Calculated properties

product complex (PC) for the ligand exchange VCl4(g) + Zn(C2H5)2(g) → V(C2H5)Cl3(g) + Zn(C2H5)Cl(g), in the doublet electronic state; PW6B95-D3(BJ)//ωB97X-D3(BJ) (remark: not checked against measurements); enthalpy change from the free reactants at 298 K -112.4 kJ/mol
reactant complex of the gas-phase oxidative addition Rh(EtCp) + HI → RhH(EtCp)I, triplet multiplicity; PW6B95-D3(BJ)//ωB97X-D3(BJ) (remark: not checked against measurements); enthalpy change from the free reactants at 298 K -77.6 kJ/mol
pre-reactive complex for the protonolysis reaction WO2(CH3O)Cl + CH3OH → WO2(CH3O)2 + HCl in the gas phase, spin-zero state; r²SCAN-D4//ωB97X-D3(BJ) (remark: not checked against measurements); enthalpy change from the free reactants at 298 K -56.4 kJ/mol
product complex (PC) for the ligand exchange SnCl2(g) + SiH2I2(g) → SnClI(g) + SiH2ClI(g), spin-zero state; PW6B95-D3(BJ)//ωB97X-D3(BJ) (remark: not checked against measurements); enthalpy change from the free reactants at 298 K -58.0 kJ/mol
reactant complex (RC) for the ligand-exchange reaction SnCl2 + Ga(CH3)3 → Sn(CH3)Cl + Ga(CH3)2Cl in the gas phase, spin-zero state; PBE0-D3(BJ)//ωB97X-D3(BJ) (remark: not checked against measurements); enthalpy change from the free reactants at 298 K -20.2 kJ/mol
product complex of the gas-phase reaction Ru(C2H5)Cp(CO)2 + Si(OH)3(Si(OH)3) → Ru(Si(OH)3)(C2H5)(CO)2 + Si(OH)3(cyclo[CHCHCHCHCH]), singlet; second reactant: a molecular model of an oxygen vacancy, which is an Si-Si bond; surface modeled: silica; ωB97M-V//ωB97X-D3(BJ) (remark: not checked against measurements); enthalpy change from the free reactants at 298 K -40.6 kJ/mol
intermediate minimum on the potential energy surface for the gas-phase ligand exchange RhHF5 + SiH4 → RhH2F4 + SiH3F, quartet state, no reacting bonds besides the old Rh-F and the new Si-F; r²SCAN-D4//ωB97X-D3(BJ) (remark: not checked against measurements; a species has a lower, rearranged form); enthalpy change from the free reactants at 298 K -149.6 kJ/mol
intermediate minimum on the potential energy surface for the gas-phase ligand exchange HfF4 + BCl3 → HfClF3 + BCl2F, total spin 0, having both the existing and the new bonds; PBE0-D3(BJ)//ωB97X-D3(BJ) (remark: not checked against measurements); enthalpy change from the free reactants at 298 K -45.9 kJ/mol
pre-reactive complex for the protonolysis reaction NbH3F2 + H2 → NbH4F + HF in the gas phase, spin-zero state; r²SCAN-D4//ωB97X-D3(BJ) (remark: not checked against measurements); enthalpy change from the free reactants at 298 K -5.2 kJ/mol
reactant complex (RC) for the ligand-exchange reaction HfI4 + SiH(CH3)3 → HfHI3 + SiI(CH3)3 in the gas phase, spin-zero state; r²SCAN-D4//ωB97X-D3(BJ) (remark: not checked against measurements); enthalpy change from the free reactants at 298 K -28.2 kJ/mol
pre-reactive complex of the abstraction Ta(CH3)3Cl2 + Cl → Ta(CH2)(CH3)2Cl2 + HCl in the gas phase, in the doublet electronic state; PW6B95-D3(BJ)//ωB97X-D3(BJ) (remark: not checked against measurements); enthalpy change from the free reactants at 298 K -42.2 kJ/mol
pre-reactive complex for the protonolysis reaction Rh(CH3O)2Cl + CH3OH → Rh(CH3O)3 + HCl in the gas phase, spin-zero state; PW6B95-D3(BJ)//ωB97X-D3(BJ) (remark: not checked against measurements); enthalpy change from the free reactants at 298 K -57.0 kJ/mol
an intermediate of the gas-phase reaction Si(OCH3)3(CH2CH2CH3) + Si(OH)(OSiH3)3 → Si(OH)(OCH3)2(CH2CH2CH3) + Si(OCH3)(OSiH3)3, singlet, with both the old and the new bonds; second reactant: a molecular model of a lone silanol; surface modeled: silica; PBE0-D3(BJ)//ωB97X-D3(BJ) (remark: not checked against measurements); enthalpy change from the free reactants at 298 K 39.6 kJ/mol
reactant complex of the gas-phase abstraction Ir(EtCp)(CO)2 + NH2 → Ir(cyclo[C(CH2CH2)CHCHCHCH])(CO)2 + NH3, in the doublet electronic state; PW6B95-D3(BJ)//ωB97X-D3(BJ) (remark: not checked against measurements); enthalpy change from the free reactants at 298 K -14.9 kJ/mol
the reactant complex of the gas-phase protolysis Ti(OH)3I + H2O → Ti(OH)4 + HI, singlet; r²SCAN-D4//ωB97X-D3(BJ) (remark: not checked against measurements); enthalpy change from the free reactants at 298 K -40.6 kJ/mol
the reactant complex of the gas-phase abstraction Ti(CH3CH(CH3)O)4 + H → Ti(CH3CH(CH2)O)(CH3CH(CH3)O)3 + H2, doublet; PW6B95-D3(BJ)//ωB97X-D3(BJ) (remark: not checked against measurements); enthalpy change from the free reactants at 298 K -1.1 kJ/mol
the reactant complex of the gas-phase protolysis Pt(OH)Cl(CO)2 + H2O → Pt(OH)2(CO)2 + HCl, singlet; r²SCAN-D4//ωB97X-D3(BJ) (remark: not checked against measurements); enthalpy change from the free reactants at 298 K -30.0 kJ/mol
reactant complex of the gas-phase protolysis MoCp2Cl2 + CH3OH → Mo(CH3O)CpCl2 + CpH, spin-zero state; PW6B95-D3(BJ)//ωB97X-D3(BJ) (remark: not checked against measurements); enthalpy change from the free reactants at 298 K -39.9 kJ/mol
the reactant complex of the gas-phase reaction Al(CH3CH(CH3)O)(CH3)2 + SiCl(OSiH3)3 → Al(CH3CH(CH3)O)(CH3)Cl + Si(CH3)(OSiH3)3, singlet; second reactant: a molecular model of a chloride; surface modeled: silica; ωB97M-V//ωB97X-D3(BJ) (remark: not checked against measurements); enthalpy change from the free reactants at 298 K -95.2 kJ/mol
the reactant complex of the gas-phase oxidative addition Rh(EtCp)(CO) + PH3 → RhH(EtCp)(PH2)(CO), singlet; r²SCAN-D4//ωB97X-D3(BJ) (remark: not checked against measurements); enthalpy change from the free reactants at 298 K -205.5 kJ/mol
reactant complex (RC) for the ligand-exchange reaction SiH(OCH3)3 + AlH3 → SiH2(OCH3)2 + AlH2(CH3O) in the gas phase, spin-zero state; PBE0-D3(BJ)//ωB97X-D3(BJ) (remark: not checked against measurements); enthalpy change from the free reactants at 298 K -93.4 kJ/mol
product complex (PC) for the ligand exchange NbCl5(g) + Ga(CH3)3(g) → Nb(CH3)Cl4(g) + Ga(CH3)2Cl(g), spin-zero state; PW6B95-D3(BJ)//ωB97X-D3(BJ) (remark: not checked against measurements); enthalpy change from the free reactants at 298 K -91.8 kJ/mol
pre-reactive complex for the protonolysis reaction Ga(C2H5)2Cl + HCl → Ga(C2H5)Cl2 + C2H6 in the gas phase, spin-zero state; PBE0-D3(BJ)//ωB97X-D3(BJ) (remark: not checked against measurements); enthalpy change from the free reactants at 298 K -27.7 kJ/mol
product complex (PC) for the ligand exchange RhCl3(g) + SiH(CH3)3(g) → RhHCl2(g) + SiCl(CH3)3(g), spin-zero state; r²SCAN-D4//ωB97X-D3(BJ) (remark: not checked against measurements; a ground state's spin is unsure); enthalpy change from the free reactants at 298 K -191.8 kJ/mol